Computed values

Calculations on cubic V7Ge (Pm-3) with r2SCAN+rVV10 yield a formation energy of -0.22 eV/atom. With DFT-r2SCAN, we obtain for monoclinic Sc2Zr2N3 (C2/m) a formation energy of -1.77 eV/atom. Calculations on KAgCd (Imma) with DFT-r2SCAN yield a formation energy of -0.03 eV/atom. With r2SCAN+U, we obtain for monoclinic V6O13 (Cm) a formation energy of -2.41 eV/atom. In the lab, V6O13 (C2/m) shows a formation enthalpy of -1062 kcal/mol (298 K). With r2SCAN+rVV10, we obtain for tetragonal InSe (I4/mmm) a formation energy of -0.61 eV/atom. In experiments on InSe (rhombohedral, R3m), the formation enthalpy is -118 kJ/mol, or -0.6115 eV/atom (298 K). With r2SCAN+rVV10, we obtain for orthorhombic Pr4AgTe3 (Cmmm) a formation energy of -1.33 eV/atom. Calculations on orthorhombic CaAgAs (Pnma) with DFT-r2SCAN yield a formation energy of -0.87 eV/atom. With r2SCAN+rVV10, we obtain for Cu2ZnSiTeSe3 (Cm) a formation energy of -0.39 eV/atom. Calculations on Hf5NbN6 (C2/m) with DFT-r2SCAN yield a formation energy of -1.78 eV/atom. Calculations on monoclinic Sn2O3 (P21/c) with DFT-r2SCAN yield a formation energy of -1.67 eV/atom. With DFT-r2SCAN, we obtain for spinel CdAl2S4 a formation energy of -1.15 eV/atom. With DFT-r2SCAN, we obtain for orthorhombic SrAg2SiS4 (I222) a formation energy of -1.02 eV/atom. With revTPSS, we obtain for orthorhombic MnFe4 (Fmmm) a formation energy of 0.03 eV/atom. Calculations on Cu2ZnSnTe2Se2 (P1) with DFT-r2SCAN yield a formation energy of -0.37 eV/atom. Calculations on rhombohedral LiBa2Ge (R3m) with rev-vdW-DF2 yield a formation energy of -0.39 eV/atom. With DFT-HSE06, we obtain for CaMg2Ga2N4 (P42/m) a formation energy of -0.70 eV/atom. Calculations on hexagonal La3MnFeS7 (P63) with DFT-r2SCAN yield a formation energy of -1.89 eV/atom. With DFT-r2SCAN, we obtain for chalcopyrite ZnSiP2 a formation energy of -0.40 eV/atom. In experiments on it, the formation enthalpy is -123.9 kJ/mol. Calculations on Bi2Ga2Al2O9 (Pbam) with DFT-HSE06 yield a formation energy of -2.11 eV/atom. With DFT-r2SCAN, we obtain for tetragonal CuHgS2 (I-42d) a formation energy of -0.21 eV/atom. Calculations on trigonal Pd4Cu3Al2 (P-3m1) with DFT-r2SCAN yield a formation energy of -0.54 eV/atom. With DFT-PBEsol, we obtain for tetragonal HfZr4N5 (I4/m) a formation energy of -1.93 eV/atom. Calculations on tetragonal Mg2HgCdS4 (I-42m) with r2SCAN+rVV10 yield a formation energy of -1.06 eV/atom. Calculations on orthorhombic CaPdCd2 (Pnma) with DFT-r2SCAN yield a formation energy of -0.53 eV/atom. Calculations on tetragonal NdMnO4 (I41/amd) with r2SCAN+U yield a formation energy of -2.48 eV/atom. With DFT-r2SCAN, we obtain for orthorhombic Nd2S3 (Pnma) a formation energy of -2.39 eV/atom. When Nd2S3 (Pnma) is measured, the formation enthalpy is -1191 kJ/mol (orthorhombic, 298 K). With DFT-r2SCAN, we obtain for tetragonal LaIr2Ge2 (P4/nmm) a formation energy of -0.87 eV/atom. With r2SCAN+rVV10, we obtain for rhombohedral GdH2Cl (R-3m) a formation energy of -1.41 eV/atom. With DFT-r2SCAN, we obtain for orthorhombic CuMgVO4 (Cmcm) a formation energy of -2.28 eV/atom. With DFT-r2SCAN, we obtain for ZrRh (Cmcm) a formation energy of -0.85 eV/atom. With DFT-r2SCAN, we obtain for orthorhombic Ba4Tm6O13 (Iba2) a formation energy of -3.53 eV/atom. With DFT-r2SCAN, we obtain for cubic Ni2ZnAl (Fm-3m) a formation energy of -0.46 eV/atom.